formula, space group, functional, max. longitudinal piezo coefficient e [C/m²], maximum longitudinal piezoelectric coefficient d_33* [pC/N], max. piezo charge constant d (shear mode) [pC/N], hydrostatic charge coefficient d_h (absolute value) [pC/N], maximum longitudinal g coefficient [mV m/N], maximum effective transverse piezoelectric stress constant of a clamped thin film [C/m²]
orthorhombic LiP5, #33, r2SCAN meta-GGA, 0.51, 9.1, 23.9, 4.8, 59.6, 0.71